a mean-field microkinetic model on rev-vdW-DF2 (worse than guessing on published processes) predicts that Ru growth on Ru(10-11) by thermal ALD, half-cycle A: Ru(dmbd)(CO)3, half-cycle B: H2O (doses: 10 Pa for 2 s then 100 Pa for 10 s, with 5 s purges, dmbd: 2,3-dimethylbutadiene) (remark: this model missed its lab check; the precursor already loosens a ligand as it lands; the model has no sink for the precursor's carbon, so any that stays limits growth; rests on which adsorbates are assumed to crowd each other; the precursor may go on decomposing, so the real window may end far lower; the film may be impure) has a minimum temperature of the ALD window, scanned from 50 to 400 °C of 275 °C.

a mean-field microkinetic model on optB88-vdW//rev-vdW-DF2 (worse than guessing on published processes) predicts that the thermal ALD process for TiN with Ti(CH3)Cl3 as the first precursor and (CH3)2NNH2 as the second reactant on N- and Ti-co-terminated TiN(100) (doses: 10 Pa for 2 s then 100 Pa for 10 s, with 5 s purges) (remark: this model missed its lab check; the model lacks some of a nitride's states, so a lack of growth may be false; growth from the precursor alone may be false; the model has no sink for the precursor's carbon, so any that stays limits growth) has a minimum temperature of the ALD window, scanned from 50 to 400 °C of 350 °C.

a mean-field microkinetic model on rev-vdW-DF2 (worse than guessing on published processes) predicts that thermal ALD of Ni on an Ni(111) substrate with sequential NiCp2 and N2O exposures, NiCp2 first (doses: 10 Pa for 2 s then 100 Pa for 10 s, with 5 s purges) (remark: this model missed its lab check; may miss an oxide, with no Hubbard U; the model has no sink for the precursor's carbon, so any that stays limits growth; the precursor may go on decomposing, so the real window may end far lower; the film may be impure) has a minimum temperature of the ALD window, scanned from 50 to 400 °C of 275 °C.

a mean-field microkinetic model on optB88-vdW//rev-vdW-DF2 (worse than guessing on published processes) gives thermal ALD of Mo on Mo(111) using bis(ethylbenzene)molybdenum followed by O3 (doses: 10 Pa for 2 s then 100 Pa for 10 s, with 5 s purges, PhEt: ethylbenzene) (remark: this model missed its lab check; the growth of metal is probably false, as such processes give oxides; the precursor already loosens a ligand as it lands; the model has no sink for the precursor's carbon, so any that stays limits growth; saturation is unsure, as dense layers rebuild the surface; near this end, growth that counts as self-limited may still rise with the dose) a minimum temperature of the ALD window, scanned from 50 to 400 °C of 400 °C.

a mean-field microkinetic model on optB88-vdW//rev-vdW-DF2 (worse than guessing on published processes) gives thermal atomic layer deposition of iridium on Ir(100) using CpIr(CO)2 followed by O3 and then H2 (doses: 10 Pa for 2 s then 100 Pa for 10 s then 100 Pa for 10 s, with 5 s purges) (remark: this model missed its lab check; the precursor already loosens a ligand as it lands; the model has no sink for the precursor's carbon, so any that stays limits growth) a minimum temperature of the ALD window, scanned from 50 to 400 °C of 50 °C.

a mean-field microkinetic model on RPBE//rev-vdW-DF2 (worse than guessing on published processes) predicts that thermal ALD of W on W(110) from WH2Cp2, then O3 (doses: 10 Pa for 2 s then 100 Pa for 10 s, with 5 s purges) (remark: this model missed its lab check; the growth of metal is probably false, as such processes give oxides; the precursor already loosens a ligand as it lands; the model has no sink for the precursor's carbon, so any that stays limits growth; saturation is unsure, as dense layers rebuild the surface) has a minimum temperature of the ALD window, scanned from 50 to 400 °C of 325 °C.